Within r2SCAN, Cl substitution for Si at the (114)[1-10] symmetric tilt GB in C11b-type WSi2 (most favorable segregation site, 1 solute per 0.82 nm²) is found to have a distance from the Cl solute to the nearest W atom of 2.29 angstrom, a distance from the Cl solute to the nearest Si atom of 2.68 angstrom, an atoms-in-molecules (AIM) charge of the Cl solute atom of -0.72 e and an atomic volume of the Cl solute (Voronoi) of 16.2 Å3.